DFT results

PET-OMAD-S (machine-learned potential) predicts that Al1 Au2 Zn1 (space group Cm, no. 8) has a shear modulus (Hill average) of 26.28 GPa, a Young's modulus (Hill average) of 73.49 GPa, a Poisson's ratio (Hill average) of 0.398, a longitudinal speed of sound in a polycrystal of 3.488 km/s, a transverse speed of sound in a polycrystal of 1.434 km/s and an elastic Debye temperature of 192.6 K.

r2SCAN predicts that ε-NiIn (space group P6/mmm, no. 191) has a resistivity at 300 K of 8.2 μΩ cm.

HSE06 predicts that Al1 As2 B1 (space group P-4m2, no. 115) (biaxially strained by -0.75% in the (001) plane) has a lattice constant a of 3.625 Å, a lattice constant c of 10.82 Å, a density of 4.384 g/cm³, a mean distance to the nearest neighbour of 2.233 Å, a shortest distance from B to its first shell of neighbours of 2.145 Å and a longest distance from B to its first shell of neighbours of 2.146 Å.

r2SCANh gives Ga1 N4 Sc2 Y1 (space group Cmmm, no. 65) (biaxially strained by -1.6% in the (001) plane) a calculated smallest direct gap of 1.419 eV.

PET-OMAD-S (machine-learned potential) gives Hf1 Nb4 (space group R-3m, no. 166) (remark: without LO-TO splitting) a top optical phonon of 162 cm⁻¹.

vdW-DF2 gives Al1 Cu1 S1 Te1 (space group I2₁2₁2₁, no. 24) a mean electron mass of 0.14 electron masses.

HSE06 gives Ru1 Ta1 W1 (space group Amm2, no. 38) a calculated band gap of 0.00 eV.

r2SCAN gives Al3 Nb2 Ru1 (space group P6₃/mmc, no. 194) a density of states within about 0.4 eV of the Fermi level of 0.621 states/eV per atom.

HSE12 predicts that C15 TiCo₂ (biaxially strained by +2% in the (110) plane) has a density of states within about 0.2 eV of the Fermi level of 0.655 states/eV per atom, an energy relative to the unstrained cell of 0.400 meV/atom and a mean in-plane stress, positive in tension of 5.471 GPa.

HSE06 gives HfNbInC (space group P-3m1) (remark: without LO-TO splitting) a top optical phonon of 636 cm⁻¹.

r2SCAN+D3(BJ) predicts that HfTeSe (space group C2/m) has a lattice constant a of 14.51 Å, a lattice constant b of 3.871 Å, a lattice constant c of 6.681 Å, a density of 7.535 g/cm³, a mean distance to the nearest neighbour of 2.736 Å and a β of the conventional cell of 115.2 °.

TPSSh gives CaMgAgAlS4 (space group I-4) (remark: doubtful: it includes the strain energy of another functional's geometry) an energy of mixing from Mg2AgAlS4 and Ca2AgAlS4 in the I-42m structure of -4.124 meV/atom.

HSE06 predicts that ordered GaP₀.₂₅As₀.₇₅ (space group P-43m, no. 215) has a volume of 22.2 Å³ per atom.

WC gives C1 Mg1 Ni1 Rh2 (space group P4/mmm, no. 123) (biaxially strained by -1.6% in the (110) plane) a volume of 12.1 Å³ per atom.

r2SCAN gives InAl5 (space group Pmmm) (on the lattice of AgAl5) a density of states within about 0.2 eV of the Fermi level of 0.356 states/eV per atom.

LDA gives Ag1 Ga2 Nb1 (space group P4/mmm, no. 123) an energy of formation of -0.23 eV per atom.